formula & symmetry & system & method & remark & highest Γ-point phonon frequency [cm^-1] \\
\hline
MgY$_{2}$Co$_{2}$ & No. 71 & under 1.5 GPa pressure & PET-OMat-S (machine-learned potential) & without LO-TO splitting & 273 \\
Sc$_{6}$As$_{2}$PSb$_{3}$ & No. 12 & - & DFT-PBEsol & without LO-TO splitting & 294 \\